## tetragonal LaPd$_2$Ge$_2$ [I4/mmm, no. 139], Zr$_\text{La}$, 1 in 5
MACE-MPA-0 (machine-learned potential) results
substitutional energy: 1.67 eV

## rhombohedral KScSTe [R3m, no. 160], neutral Vac$_\text{K}$, 28-atom cell, from the pure elements
DFT (PBE) results
E$_f$: 1.79 eV

## tetragonal TaMoCo$_6$ [P4/mmm, no. 123], Ti$_\text{Ta}$, 1 in 4
PET-MAD-S 1.6 (machine-learned potential) results
substitutional energy: -0.29 eV

## orthorhombic TiVO$_4$(100) surface [Cmmm, no. 65], 13.0 Å film
PW91 results
work function φ: 5.71 eV